## Pu2Ir3Rh3B4 (P6/mmm), Sc substituting for Pu (next to 6 B, 2 Pu and 12 Rh), 1 in 4
PBEsol+SOC results
near-Fermi-level density of states (DOS, window half-width ≈ 0.4 eV): 0.868 states/eV per atom
net spin magnetisation per cell: 13.44 Bohr magnetons
largest on-site spin moment: 4.465 Bohr magnetons
largest orbital moment magnitude on any atom: 3.240 Bohr magnetons

## MgGa (P-1, triclinic)
DFT (LDA) results
near-Fermi-level density of states (DOS, window half-width ≈ 0.4 eV): 0.314 states/eV per atom